Simulation summary

Within r2SCAN, tetragonal TiZrN₂ (space group #141) is found to have a mean atomic volume of 10.9 Å^3/atom.
Within r2SCAN+U, triclinic Cu₂Li₂F₅ (space group #2) is found to have a mean atomic volume of 10.3 Å^3/atom.